First-principles data

crystal & case & method & remark & result \\
\hline
R3m phase of InGaZnO4 with zirconium impurities occupying 6.25% of the gallium lattice sites (7.7×10²⁰ per cm³) & crystal with Ga and Zn in separate layers, periodic array of neutral dopants, at the undoped r2SCAN lattice, no spin-orbit coupling & TASK on r²SCAN geometries & the same calculation in HSE06 missed its lab check & calculated electron-induced band gap change in the pristine host (jellium model, equal carrier density) -0.023 eV; shift of the absorption edge to higher energy in the dopant-free host with the same number of extra electrons in jellium 0.906 eV; conductivity effective mass of the undoped host with an equal electron concentration in jellium 0.399 m_e; unscreened plasma frequency of the undoped host with the same number of electrons in a jellium background 1.63 eV \\
4H-SiC (P63mc) with Sb on 2.08% of the C sites (1.0×10²¹ cm⁻³) & periodic array of neutral dopants, site beside 4 Si (hexagonal), at the undoped r2SCAN lattice, site symmetry 3m, no spin-orbit coupling & TASK on r²SCAN geometries & the same calculation in HSE06 missed its lab check; another form is close in energy, and other methods may prefer it & calculated electron-induced band gap change in the pristine host (jellium model, equal carrier density) -0.026 eV; conductivity effective mass of the undoped host with an equal electron concentration in jellium 0.417 m_e; unscreened plasma frequency of the undoped host with the same number of electrons in a jellium background 1.83 eV \\
SiGe (F-43m) with 6.25% of the Si atoms replaced by Ga (1.5×10²¹ cm⁻³) & ordered alloy, periodic array of neutral dopants, at the undoped r2SCAN lattice, no spin-orbit coupling & HSE06 on r²SCAN geometries & this method missed its lab check & calculated change in Eg on adding as many holes to the undoped host in jellium 0.002 eV; optical effective mass of the undoped host with the same number of holes in a jellium background 0.348 m_e; unscreened ħω_p (undoped host, same hole concentration in jellium) 2.41 eV \\
SiGe (F-43m) with 6.25% of the Si atoms replaced by P (1.5×10²¹ cm⁻³) & ordered alloy, periodic array of neutral dopants, at the undoped r2SCAN lattice, no spin-orbit coupling & HSE06 on r²SCAN geometries & this method missed its lab check & calculated electron-induced band gap change in the pristine host (jellium model, equal carrier density) -0.057 eV \\
3C-SiC (F-43m) containing 1.8×10²¹ cm⁻³ of substitutional As_Si (3.7% of the Si sublattice) & periodic array of neutral dopants, at the undoped r2SCAN lattice, no spin-orbit coupling & DFT-r2SCAN & the same calculation in HSE06 missed its lab check & calculated electron-induced band gap change in the pristine host (jellium model, equal carrier density) -0.016 eV; conductivity effective mass of the undoped host with an equal electron concentration in jellium 0.380 m_e; unscreened plasma frequency of the undoped host with the same number of electrons in a jellium background 2.55 eV \\
P6_3mc GaN with a substitutional Ge_Ga concentration of 9.2×10²⁰ cm⁻³ (2.08% of Ga sites) & periodic array of neutral dopants, at the undoped r2SCAN lattice, no spin-orbit coupling & DFT-r2SCAN & the same calculation in HSE06 missed its lab check & calculated electron-induced band gap change in the pristine host (jellium model, equal carrier density) -0.017 eV; shift of the absorption edge to higher energy in the dopant-free host with the same number of extra electrons in jellium 1.316 eV; conductivity effective mass of the undoped host with an equal electron concentration in jellium 0.419 m_e; unscreened plasma frequency of the undoped host with the same number of electrons in a jellium background 1.73 eV \\
ZnO (P63mc) with F on 2.08% of the O sites (8.8×10²⁰ cm⁻³) & periodic array of neutral dopants, at the undoped r2SCAN lattice, no spin-orbit coupling & LAK on r²SCAN geometries & the same calculation in HSE06 missed its lab check & calculated electron-induced band gap change in the pristine host (jellium model, equal carrier density) -0.006 eV; shift of the absorption edge to higher energy in the dopant-free host with the same number of extra electrons in jellium 1.136 eV; conductivity effective mass of the undoped host with an equal electron concentration in jellium 0.438 m_e; unscreened plasma frequency of the undoped host with the same number of electrons in a jellium background 1.67 eV \\
Sb-substituted Si3Ge (P-4m2, 2.08% of Si atoms replaced, dopant density 7.5×10²⁰ cm⁻³) & ordered alloy, periodic array of neutral dopants, site beside 2 Si and 2 Ge, at the undoped r2SCAN lattice, site symmetry mm2, no spin-orbit coupling & TASK on r²SCAN geometries & the same calculation in HSE06 missed its lab check; another form is close in energy, and other methods may prefer it & calculated electron-induced band gap change in the pristine host (jellium model, equal carrier density) -0.025 eV \\
InP:Te (F-43m, N_Te = 3.1×10²⁰ cm⁻³, 1.56% of P sites) & periodic array of neutral dopants, at the undoped r2SCAN+rVV10 lattice, no spin-orbit coupling & LAK on r²SCAN geometries & the same calculation in HSE06 missed its lab check & calculated electron-induced band gap change in the pristine host (jellium model, equal carrier density) -0.003 eV \\
InAs:Cd (F-43m, N_Cd = 2.8×10²⁰ cm⁻³, 1.56% of In sites) & periodic array of neutral dopants, at the undoped r2SCAN+rVV10 lattice, no spin-orbit coupling & DFT-r2SCAN & the same calculation in HSE06 missed its lab check & calculated change in Eg on adding as many holes to the undoped host in jellium 0.005 eV; upward shift of the absorption onset energy (pristine host, same hole density, uniform neutralising background) 0.252 eV; optical effective mass of the undoped host with the same number of holes in a jellium background 0.470 m_e; unscreened ħω_p (undoped host, same hole concentration in jellium) 0.903 eV \\
substitutionally doped 2H-MoS2 (P63/mmc, Re on Mo, site fraction 12.5%, N_Re = 2.3×10²¹ cm⁻³) & bulk layered crystal, periodic array of neutral dopants, at the undoped r2SCAN+rVV10 lattice, no spin-orbit coupling & LAK on r²SCAN+rVV10 geometries & the same calculation in HSE06 missed its lab check & calculated electron-induced band gap change in the pristine host (jellium model, equal carrier density) -0.004 eV \\
heavily indium-doped Si3Ge (P-4m2) with 12.5% germanium-site substitution (1.5×10²¹ cm⁻³) & ordered alloy, periodic array of neutral dopants, at the undoped r2SCAN lattice, no spin-orbit coupling & LAK on r²SCAN geometries & the same calculation in HSE06 missed its lab check & calculated change in Eg on adding as many holes to the undoped host in jellium 0.030 eV; optical effective mass of the undoped host with the same number of holes in a jellium background 0.391 m_e; unscreened ħω_p (undoped host, same hole concentration in jellium) 2.31 eV \\
InP (F-43m) with Se on 1.56% of the P sites (3.1×10²⁰ cm⁻³) & periodic array of neutral dopants, at the undoped r2SCAN+rVV10 lattice, no spin-orbit coupling & LAK on r²SCAN geometries & the same calculation in HSE06 missed its lab check & calculated electron-induced band gap change in the pristine host (jellium model, equal carrier density) -0.003 eV \\
Ga-substituted Si3Ge (P-4m2, 6.25% of Ge atoms replaced, dopant density 7.5×10²⁰ cm⁻³) & ordered alloy, periodic array of neutral dopants, at the undoped r2SCAN lattice, no spin-orbit coupling & LAK on r²SCAN geometries & the same calculation in HSE06 missed its lab check & calculated change in Eg on adding as many holes to the undoped host in jellium 0.015 eV; optical effective mass of the undoped host with the same number of holes in a jellium background 0.360 m_e; unscreened ħω_p (undoped host, same hole concentration in jellium) 1.70 eV \\
3C-SiC (F-43m) containing 1.8×10²¹ cm⁻³ of substitutional Ga_Si (3.7% of the Si sublattice) & periodic array of neutral dopants, at the undoped r2SCAN lattice, no spin-orbit coupling & HSE06 on r²SCAN geometries & this method missed its lab check & calculated change in Eg on adding as many holes to the undoped host in jellium -0.016 eV; optical effective mass of the undoped host with the same number of holes in a jellium background 0.676 m_e; unscreened ħω_p (undoped host, same hole concentration in jellium) 1.91 eV \\
InGaZnO4 in the R3m structure with 11.1% Sb occupancy of the Zn positions (dopant density 1.4×10²¹ cm⁻³) & crystal with Ga and Zn in separate layers, periodic array of neutral dopants, at the undoped r2SCAN lattice, no spin-orbit coupling & TASK on r²SCAN geometries & the same calculation in HSE06 missed its lab check & calculated electron-induced band gap change in the pristine host (jellium model, equal carrier density) -0.034 eV; shift of the absorption edge to higher energy in the dopant-free host with the same number of extra electrons in jellium 1.243 eV; conductivity effective mass of the undoped host with an equal electron concentration in jellium 0.473 m_e; unscreened plasma frequency of the undoped host with the same number of electrons in a jellium background 1.99 eV \\